Rb3Ni2PaO6 (rubidium nickel protactinium oxide) (C2/m) by r²SCAN+U -> magnetization 0.26 T
LiMnNiGe (F-43m) by r²SCAN -> magnetization 0.95 T, spin polarisation P(EF) 98 %
intermetallic Y5ScAl4 (P4/mmm) by r²SCAN -> magnetization 0.10 T, spin polarisation P(EF) 32 %
SrCa2VF8 (strontium calcium vanadium fluoride) (P2/m) by r²SCAN+U -> magnetization 0.21 T